Simulation summary

GGA-PBE predicts that the ZnSiN₂ (112̄0) surface (No. 156) (6.1 Å film) has an ionization energy of 5.38 eV.
GGA-PBEsol predicts that O substituting for F in Cs2CuF6 (Fm-3m) (4.17% O) has an a-axis length of 8.847 Å, a d_avg (doped site to nearest atom) of 1.755 Å and a volume change per atom of -0.100 %.
PET-OMAD-S (machine-learned potential) predicts that the (100) surface of HfZrO4 (I-4m2) (6.0 Å film) has a surface energy γ of 1.05 J m-2.
r²SCAN gives Ta₂WNbMo₂C₃N₃ (No. 8) an electronic density of states near the Fermi level (within about 0.4 eV) of 0.245 states/eV per atom and an enthalpy of mixing ΔH_mix from the P31m end members Ta₂WNb₃C₃N₃ and Ta₂WMo₃C₃N₃ of -19.50 meV per atom.